{"formula": "Hf3SnN", "sg": "Cmcm", "case": "spin-orbit: if heavy", "xc": "the Boltzmann equation for a metal (on r²SCAN's electron-phonon coupling, with PBEsol's spin-orbit correction)", "phonon-limited resistivity at 300 K in r2SCAN, with any correction for spin-orbit coupling [μΩ cm]": 58.54, "phonon-limited resistivity at 300 K along the best direction [μΩ cm]": 27.73, "ratio of the highest to the lowest resistivity by direction": 6.57, "mean free path of electrons at 300 K in r2SCAN, with any correction for spin-orbit coupling [nm]": 3.6, "Drude lifetime of the electrons at 300 K in r2SCAN, with any correction for spin-orbit coupling [fs]": 8.4, "resistivity at 300 K of a square wire 8 nm wide in r2SCAN, with any correction for spin-orbit coupling [μΩ cm]": 33.7}
{"formula": "Nb2GeSi2As", "sg": "P4mm, #99", "case": "spin-orbit: if heavy", "xc": "phonons alone in r²SCAN, at 300 K", "phonon-limited resistivity at 300 K in r2SCAN, with any correction for spin-orbit coupling [μΩ cm]": 23.74, "mean free path of electrons at 300 K in r2SCAN, with any correction for spin-orbit coupling [nm]": 10.2}
{"formula": "MgCoGa4", "sg": "Pmma", "case": "spin-orbit: if heavy", "xc": "phonons alone in r²SCAN, at 300 K", "phonon-limited resistivity at 300 K in r2SCAN, with any correction for spin-orbit coupling [μΩ cm]": 18.56, "mean free path of electrons at 300 K in r2SCAN, with any correction for spin-orbit coupling [nm]": 12.8}
{"formula": "Sc2AsTe", "sg": "R-3m", "case": "spin-orbit: if heavy", "xc": "the Boltzmann equation for a metal (on r²SCAN's electron-phonon coupling, with PBEsol's spin-orbit correction)", "phonon-limited resistivity at 300 K in r2SCAN, with any correction for spin-orbit coupling [μΩ cm]": 28.32, "phonon-limited resistivity at 300 K along the best direction [μΩ cm]": 19.39, "ratio of the highest to the lowest resistivity by direction": 18.51, "mean free path of electrons at 300 K in r2SCAN, with any correction for spin-orbit coupling [nm]": 7.1, "Drude lifetime of the electrons at 300 K in r2SCAN, with any correction for spin-orbit coupling [fs]": 16.3, "resistivity at 300 K of a square wire 8 nm wide in r2SCAN, with any correction for spin-orbit coupling [μΩ cm]": 29.9}
{"formula": "Hf2CdC", "sg": "P63/mmc, #194", "case": "spin-orbit: if heavy", "xc": "the Boltzmann equation for a metal (on r²SCAN's electron-phonon coupling, with PBEsol's spin-orbit correction)", "phonon-limited resistivity at 300 K in r2SCAN, with any correction for spin-orbit coupling [μΩ cm]": 18.66, "phonon-limited resistivity at 300 K along the best direction in r2SCAN, with any correction for spin-orbit coupling [μΩ cm]": 13.31, "ratio of the highest to the lowest resistivity by direction in r2SCAN, with any correction for spin-orbit coupling": 7.19, "mean free path of electrons at 300 K in r2SCAN, with any correction for spin-orbit coupling [nm]": 9.0, "Drude lifetime of the electrons at 300 K [fs]": 13.6, "resistivity at 300 K of a square wire 8 nm wide in r2SCAN, with any correction for spin-orbit coupling [μΩ cm]": 21.3}
{"formula": "CsZn2As2", "sg": "I4/mmm, #139", "case": "spin-orbit: if heavy", "xc": "phonons alone in r²SCAN, at 300 K", "phonon-limited resistivity at 300 K in r2SCAN, with any correction for spin-orbit coupling [μΩ cm]": 31.82, "mean free path of electrons at 300 K in r2SCAN, with any correction for spin-orbit coupling [nm]": 8.3}
{"formula": "Sc2GaAl5", "sg": "I4/mmm, #139", "case": "spin-orbit: if heavy", "xc": "phonons alone in r²SCAN, at 300 K", "phonon-limited resistivity at 300 K in r2SCAN, with any correction for spin-orbit coupling [μΩ cm]": 7.55, "mean free path of electrons at 300 K in r2SCAN, with any correction for spin-orbit coupling [nm]": 19.6}
{"formula": "OsIr7Al8", "sg": "Pm-3m, #221", "case": "spin-orbit: if heavy", "xc": "the Boltzmann equation for a metal (on r²SCAN's electron-phonon coupling, with PBEsol's spin-orbit correction)", "phonon-limited resistivity at 300 K in r2SCAN, with any correction for spin-orbit coupling [μΩ cm]": 2.30, "phonon-limited resistivity at 300 K along the best direction in r2SCAN, with any correction for spin-orbit coupling [μΩ cm]": 2.30, "ratio of the highest to the lowest resistivity by direction in r2SCAN, with any correction for spin-orbit coupling": 1.00, "mean free path of electrons at 300 K in r2SCAN, with any correction for spin-orbit coupling [nm]": 133.0, "Drude lifetime of the electrons at 300 K in r2SCAN, with any correction for spin-orbit coupling [fs]": 113.1, "resistivity at 300 K of a square wire 8 nm wide in r2SCAN, with any correction for spin-orbit coupling [μΩ cm]": 35.6}
{"formula": "Sc2B2Se", "sg": "R-3m, #166", "case": "spin-orbit: if heavy", "xc": "phonons alone in r²SCAN, at 300 K", "phonon-limited resistivity at 300 K in r2SCAN, with any correction for spin-orbit coupling [μΩ cm]": 26.03, "mean free path of electrons at 300 K in r2SCAN, with any correction for spin-orbit coupling [nm]": 8.7}
{"formula": "LiMgTi2TaC2O3", "sg": "R3m, #160", "case": "spin-orbit: if heavy", "xc": "the Boltzmann equation for a metal (on r²SCAN's electron-phonon coupling, with PBEsol's spin-orbit correction)", "phonon-limited resistivity at 300 K in r2SCAN, with any correction for spin-orbit coupling [μΩ cm]": 37.76, "phonon-limited resistivity at 300 K along the best direction [μΩ cm]": 25.19, "ratio of the highest to the lowest resistivity by direction": 689.32, "mean free path of electrons at 300 K in r2SCAN, with any correction for spin-orbit coupling [nm]": 5.8, "Drude lifetime of the electrons at 300 K in r2SCAN, with any correction for spin-orbit coupling [fs]": 9.3, "resistivity at 300 K of a square wire 8 nm wide in r2SCAN, with any correction for spin-orbit coupling [μΩ cm]": 35.5}
{"formula": "Pt3TeSe3", "sg": "R3m", "case": "spin-orbit: if heavy", "xc": "the Boltzmann equation for a metal (on r²SCAN's electron-phonon coupling, with PBEsol's spin-orbit correction)", "phonon-limited resistivity at 300 K in r2SCAN, with any correction for spin-orbit coupling [μΩ cm]": 33.27, "phonon-limited resistivity at 300 K along the best direction [μΩ cm]": 24.55, "ratio of the highest to the lowest resistivity by direction": 4.69, "mean free path of electrons at 300 K in r2SCAN, with any correction for spin-orbit coupling [nm]": 7.4, "Drude lifetime of the electrons at 300 K in r2SCAN, with any correction for spin-orbit coupling [fs]": 13.1, "resistivity at 300 K of a square wire 8 nm wide in r2SCAN, with any correction for spin-orbit coupling [μΩ cm]": 41.1}
{"formula": "PtTe", "sg": "R-3m, #166", "case": "spin-orbit: if heavy", "xc": "the Boltzmann equation for a metal (on r²SCAN's electron-phonon coupling, with PBEsol's spin-orbit correction)", "phonon-limited resistivity at 300 K in r2SCAN, with any correction for spin-orbit coupling [μΩ cm]": 15.40, "phonon-limited resistivity at 300 K along the best direction in r2SCAN, with any correction for spin-orbit coupling [μΩ cm]": 12.39, "ratio of the highest to the lowest resistivity by direction in r2SCAN, with any correction for spin-orbit coupling": 2.41, "mean free path of electrons at 300 K in r2SCAN, with any correction for spin-orbit coupling [nm]": 8.8, "Drude lifetime of the electrons at 300 K in r2SCAN, with any correction for spin-orbit coupling [fs]": 10.8, "resistivity at 300 K of a square wire 8 nm wide in r2SCAN, with any correction for spin-orbit coupling [μΩ cm]": 24.9}
{"formula": "CaSc4B4ON2", "sg": "P-3m1, #164", "case": "spin-orbit: if heavy", "xc": "phonons alone in r²SCAN, at 300 K", "phonon-limited resistivity at 300 K in r2SCAN, with any correction for spin-orbit coupling [μΩ cm]": 42.56, "mean free path of electrons at 300 K in r2SCAN, with any correction for spin-orbit coupling [nm]": 6.8}
{"formula": "Sc2HfB4O", "sg": "R-3m, #166", "case": "spin-orbit: if heavy", "xc": "the Boltzmann equation for a metal (on r²SCAN's electron-phonon coupling, with PBEsol's spin-orbit correction)", "phonon-limited resistivity at 300 K in r2SCAN, with any correction for spin-orbit coupling [μΩ cm]": 17.61, "phonon-limited resistivity at 300 K along the best direction [μΩ cm]": 15.44, "ratio of the highest to the lowest resistivity by direction": 1.59, "mean free path of electrons at 300 K in r2SCAN, with any correction for spin-orbit coupling [nm]": 13.4, "Drude lifetime of the electrons at 300 K in r2SCAN, with any correction for spin-orbit coupling [fs]": 20.3, "resistivity at 300 K of a square wire 8 nm wide in r2SCAN, with any correction for spin-orbit coupling [μΩ cm]": 36.9}
{"formula": "Pt6AsTe3", "sg": "R3m, #160", "case": "spin-orbit: if heavy", "xc": "the Boltzmann equation for a metal (on r²SCAN's electron-phonon coupling, with PBEsol's spin-orbit correction)", "phonon-limited resistivity at 300 K in r2SCAN, with any correction for spin-orbit coupling [μΩ cm]": 26.49, "phonon-limited resistivity at 300 K along the best direction in r2SCAN, with any correction for spin-orbit coupling [μΩ cm]": 19.20, "ratio of the highest to the lowest resistivity by direction in r2SCAN, with any correction for spin-orbit coupling": 5.72, "mean free path of electrons at 300 K in r2SCAN, with any correction for spin-orbit coupling [nm]": 8.2, "Drude lifetime of the electrons at 300 K in r2SCAN, with any correction for spin-orbit coupling [fs]": 13.5, "resistivity at 300 K of a square wire 8 nm wide in r2SCAN, with any correction for spin-orbit coupling [μΩ cm]": 33.4}
{"formula": "HfSiTe", "sg": "P4/nmm", "case": "spin-orbit: if heavy", "xc": "the Boltzmann equation for a metal (on r²SCAN's electron-phonon coupling, with PBEsol's spin-orbit correction)", "phonon-limited resistivity at 300 K in r2SCAN, with any correction for spin-orbit coupling [μΩ cm]": 18.82, "phonon-limited resistivity at 300 K along the best direction [μΩ cm]": 12.90, "ratio of the highest to the lowest resistivity by direction": 17.85, "mean free path of electrons at 300 K in r2SCAN, with any correction for spin-orbit coupling [nm]": 15.8, "Drude lifetime of the electrons at 300 K in r2SCAN, with any correction for spin-orbit coupling [fs]": 21.6, "resistivity at 300 K of a square wire 8 nm wide in r2SCAN, with any correction for spin-orbit coupling [μΩ cm]": 32.4}
{"formula": "ScTiGaAl5", "sg": "P4/mmm, #123", "case": "spin-orbit: if heavy", "xc": "phonons alone in r²SCAN, at 300 K", "phonon-limited resistivity at 300 K in r2SCAN, with any correction for spin-orbit coupling [μΩ cm]": 12.26, "mean free path of electrons at 300 K in r2SCAN, with any correction for spin-orbit coupling [nm]": 12.9}
{"formula": "Nb2CH", "sg": "P-3m1, #164", "case": "spin-orbit: if heavy", "xc": "phonons alone in r²SCAN, at 300 K", "phonon-limited resistivity at 300 K in r2SCAN, with any correction for spin-orbit coupling [μΩ cm]": 12.69, "mean free path of electrons at 300 K in r2SCAN, with any correction for spin-orbit coupling [nm]": 9.3}
{"formula": "Sc4GaGe3O4", "sg": "P-4m2, #115", "case": "spin-orbit: if heavy", "xc": "phonons alone in r²SCAN, at 300 K", "phonon-limited resistivity at 300 K in r2SCAN, with any correction for spin-orbit coupling [μΩ cm]": 17.63, "mean free path of electrons at 300 K in r2SCAN, with any correction for spin-orbit coupling [nm]": 8.6}
{"formula": "ScHfZrN3", "sg": "P3m1, #156", "case": "spin-orbit: if heavy", "xc": "the Boltzmann equation for a metal (on r²SCAN's electron-phonon coupling, with PBEsol's spin-orbit correction)", "phonon-limited resistivity at 300 K in r2SCAN, with any correction for spin-orbit coupling [μΩ cm]": 17.89, "phonon-limited resistivity at 300 K along the best direction in r2SCAN, with any correction for spin-orbit coupling [μΩ cm]": 16.64, "ratio of the highest to the lowest resistivity by direction in r2SCAN, with any correction for spin-orbit coupling": 1.27, "mean free path of electrons at 300 K in r2SCAN, with any correction for spin-orbit coupling [nm]": 6.5, "Drude lifetime of the electrons at 300 K in r2SCAN, with any correction for spin-orbit coupling [fs]": 6.9, "resistivity at 300 K of a square wire 8 nm wide in r2SCAN, with any correction for spin-orbit coupling [μΩ cm]": 27.5}
{"formula": "YZr2B6", "sg": "P6/mmm", "case": "spin-orbit: if heavy", "xc": "phonons alone in r²SCAN, at 300 K", "phonon-limited resistivity at 300 K in r2SCAN, with any correction for spin-orbit coupling [μΩ cm]": 7.97, "mean free path of electrons at 300 K in r2SCAN, with any correction for spin-orbit coupling [nm]": 20.4}